With DFT-r2SCAN, we obtain for K2ZnP2O7 (P42/mnm) a potassium 3p occupation number per atom of 6.0, a band center ε_3p − E_VBM of occupied K states of -10.93 eV, a zinc 3d occupation number per atom of 9.9, a band center ε_3d − E_VBM of occupied Zn states of -3.91 eV, a phosphorus 3p occupation number per atom of 1.1 and a band center ε_3p − E_VBM of occupied P states of -5.02 eV.

With r2SCAN+rVV10, we obtain for LaSnTe (P4/nmm) a lanthanum 5d occupation number per atom of 2.0, a lanthanum 4f occupation number per atom of 0.2, a La 4f-band center vs. EF (occupied states) of -1.47 eV, a tin 5s occupation number per atom of 1.5, a Sn 5s-band center vs. EF (occupied states) of -6.71 eV and a tin 5p occupation number per atom of 2.6.

Calculations on trigonal Cs₃BaMg₂F₉ (P3̄m1) with DFT-r2SCAN yield a cesium 5p occupation number per atom of 5.9, a band center ε_5p − E_VBM of occupied Cs states of -4.57 eV, a barium 5p occupation number per atom of 5.9, a band center ε_5p − E_VBM of occupied Ba states of -8.78 eV, a fluorine 2p occupation number per atom of 5.8 and a band center ε_2p − E_VBM of occupied F states of -0.89 eV.

With DFT-r2SCAN, we obtain for Sc2GeO5 (C2/c) a scandium 3d occupation number per atom of 1.1, a band center ε_3d − E_VBM of occupied Sc states of -2.18 eV, a germanium 4s occupation number per atom of 0.5, a band center ε_4s − E_VBM of occupied Ge states of -6.51 eV, a germanium 4p occupation number per atom of 1.0 and a band center ε_4p − E_VBM of occupied Ge states of -3.70 eV.

Calculations on tetragonal Sr₂AgGa₄Al₃ (P4̄m2) with DFT-r2SCAN yield an aluminum 3p occupation number per atom of 2.3 and an Al 3p-band center vs. EF (occupied states) of -3.24 eV.

With r2SCAN+rVV10, we obtain for monoclinic KCaPS₄ (P2₁/m) a potassium 3p occupation number per atom of 6.0, a band center ε_3p − E_VBM of occupied K states of -12.90 eV, a phosphorus 3p occupation number per atom of 2.8, a sulfur 3p occupation number per atom of 4.8 and a band center ε_3p − E_VBM of occupied S states of -1.96 eV.

Calculations on monoclinic ZrTeSe (C2/m) with r2SCAN+rVV10 yield a zirconium 4d occupation number per atom of 2.8, a tellurium 5s occupation number per atom of 1.8, a Te 5s-band center vs. EF (occupied states) of -11.00 eV, a tellurium 5p occupation number per atom of 4.4, a Te 5p-band center vs. EF (occupied states) of -2.48 eV and a selenium 4p occupation number per atom of 4.5.

With DFT-r2SCAN, we obtain for triclinic Ba₃Nb₂O₂(PO₄)₄ (P1̄) an oxygen 2p occupation number per atom of 5.0 and a band center ε_2p − E_VBM of occupied O states of -2.55 eV.

With DFT-r2SCAN, we obtain for Ag3Au2In2 (C2/m) an indium 5p occupation number per atom of 2.3 and an In 5p-band center vs. EF (occupied states) of -3.95 eV.

Calculations on hexagonal K₄P₂O₇ (P6₃/mmc) with DFT-r2SCAN yield a potassium 3p occupation number per atom of 6.0, a band center ε_3p − E_VBM of occupied K states of -11.84 eV, a phosphorus 3p occupation number per atom of 1.1, a band center ε_3p − E_VBM of occupied P states of -4.78 eV, an oxygen 2p occupation number per atom of 5.1 and a band center ε_2p − E_VBM of occupied O states of -2.37 eV.

With r2SCAN+rVV10, we obtain for orthorhombic In₂Bi (Fmmm) an indium 5s occupation number per atom of 1.4, an In 5s-band center vs. EF (occupied states) of -4.44 eV, an indium 5p occupation number per atom of 1.6, a bismuth 6s occupation number per atom of 1.8, a Bi 6s-band center vs. EF (occupied states) of -10.69 eV and a bismuth 6p occupation number per atom of 3.0.

With r2SCAN+rVV10, we obtain for Y5PtSb2 (Pnma) an yttrium 4d occupation number per atom of 2.1, an Y 4d-band center vs. EF (occupied states) of -2.17 eV, a platinum 5d occupation number per atom of 8.8, a Pt 5d-band center vs. EF (occupied states) of -3.89 eV, an antimony 5s occupation number per atom of 1.5 and a Sb 5s-band center vs. EF (occupied states) of -9.95 eV.

With r2SCAN+U, we obtain for TlLa2FeO6 (P21/c) a lanthanum 5d occupation number per atom of 1.2, a band center ε_5d − E_VBM of occupied La states of -3.03 eV, a lanthanum 4f occupation number per atom of 0.2, a band center ε_4f − E_VBM of occupied La states of -2.18 eV, an iron 3d occupation number per atom of 5.6 and a band center ε_3d − E_VBM of occupied Fe states of -5.88 eV.

With r2SCAN+U, we obtain for monoclinic ScGa₂MoO₆ (C2/c) a molybdenum 4d occupation number per atom of 4.0, a band center ε_4d − E_VBM of occupied Mo states of -2.58 eV, an oxygen 2p occupation number per atom of 5.0 and a band center ε_2p − E_VBM of occupied O states of -3.80 eV.

With DFT-r2SCAN, we obtain for tetragonal Y₁₂Ru₃In₂ (I4/mmm) an yttrium 4d occupation number per atom of 2.0, an Y 4d-band center vs. EF (occupied states) of -1.49 eV, a ruthenium 4d occupation number per atom of 7.5, a Ru 4d-band center vs. EF (occupied states) of -2.08 eV, an indium 5s occupation number per atom of 1.2 and an In 5s-band center vs. EF (occupied states) of -5.62 eV.

With DFT-r2SCAN, we obtain for tetragonal SrPdAuSn₂ (P4/nmm) a tin 5p occupation number per atom of 3.0 and a Sn 5p-band center vs. EF (occupied states) of -2.80 eV.